Calculated properties

According to AM05, GaK2BC2 in C2/m has a calculated band gap of 0.00 eV. At the r2SCAN+SOC level, Ga2ZnZr in P4/mmm shows a calculated band gap of 0.00 eV. According to HISS, TiPtAl in P63/mmc has a calculated band gap of 0.00 eV. At the r2SCAN+rVV10 level, Zn4HgSe3Te2 in R3m shows a calculated band gap of 0.00 eV. According to DFT-PBEsol, NaCsTe in P4/nmm has a calculated band gap of 2.03 eV. According to hybrid DFT (HSE06), ReRh2 in Cmcm (+2% biaxial strain in the (010) plane) has a calculated band gap of 0.00 eV. At the DFT-PBEsol level, thallium hexafluoroarsenate (TlAsF6) in R-3 shows a calculated band gap of 4.75 eV. At the r2SCAN+rVV10 level, Cu3Si in P63/mmc shows a calculated band gap of 0.00 eV. According to hybrid DFT (HSE06), HfZr2N3 in Immm has a calculated band gap of 0.00 eV. According to AM05, Al3FeZr2 in R-3m has a calculated band gap of 0.00 eV. According to vdW-DF3-opt1, NiTaSi in F-43m (at 20 GPa) has a calculated band gap of 0.00 eV. According to hybrid DFT (HSE06), BAl4SbAs4 in Imm2 (at 6 GPa) has a calculated band gap of 1.56 eV. At the r2SCAN0+SOC level, Nb2Li2Se3Te in P3m1 shows a calculated band gap of 1.65 eV. At the DFT-PBEsol level, InGaNBi in Pmn21 (remark: doubtful: it relaxed to a cell whose proportions differ from the given one's by over 8%) shows a calculated band gap of 0.00 eV. According to MN12-SX, AuCaAs in P-6m2 (+4.5% uniaxial strain along [1-100]) has a calculated band gap of 0.00 eV. According to SOGGA, calcium nitride (Ca3N2) in P-3m1 (+1.2% biaxial strain in the (10-10) plane) has a calculated band gap of 1.62 eV. When unstrained Ca3N2 (α, anti-bixbyite, Ia-3) is measured, the band gap is 1.55 eV.